Calculated properties

## hexagonal CsMgCl3 (space group P63/mmc), +0.5% biaxial strain in the (0001) plane
DFT-PBE results
atomic volume: 30 Å^3/atom

## Ca$_{2}$TiZrO$_{6}$ (space group #123)
SevenNet-l3i5 (machine-learned potential) results
E$_{f}$: -3.0 eV per atom

## Na$_{4}$LiBr$_{5}$ (space group #139)
PET-MAD-S 1.6 (machine-learned potential) results
compression modulus: 23 GPa

## Pb$_{2}$ZrRuO$_{6}$ (space group #123)
r2SCAN+rVV10 results
theoretical band gap: 0.0 eV

## Hf$_{2}$ZrMoN$_{4}$ (space group #156)
TPSS results
DOS near E$_{F}$ (about ±0.4 eV): 0.398 states/eV per atom

## CrP2 (space group P6/mmm)
PET-OMat-S (machine-learned potential) results
remark: not the ground state
E$_{f}$: 0.5 eV per atom

## CoCdIn4 (space group I4/mcm)
DFT-PBE results
net spin moment: 0.0 μB/atom

## cubic Cs3Sb (space group Fm-3m), -2% uniaxial strain along [110]
PBE+rVV10L results
CBM effective mass: 0.15 mₑ

## 3R-tungsten disulfide (space group #160)
optB88-vdW results
compression modulus: 62 GPa
lab value: WS2 (P63/mmc): bulk modulus = 61 GPa

## VSnS2Se2, sheet, +1.5% uniaxial strain in its plane, at right angles to a shortest lattice vector, other dimensions held
DFT-PBE results
mean nearest-neighbour (NN) spacing: 2.489 Å
out-of-plane distance between the outermost atoms: 3.232 Å
distance from sulfur to the closest atom in its first coordination shell: 2.408 Å
longest center-to-vertex distance in the S coordination polyhedron: 2.644 Å

## Ti$_{2}$Nb$_{2}$CN$_{3}$ (space group #47), ε$_{biax}$ = -1% in the (100) plane
DFT-PBEsol results
remark: doubtful: the k-mesh, or the interpolation on it, may be too coarse
DOS near E$_{F}$ (about ±0.2 eV): 0.394 states/eV per atom

## LiCO$_{2}$ (space group #14)
DFT-PBEsol results
CBM effective mass: 2.60 mₑ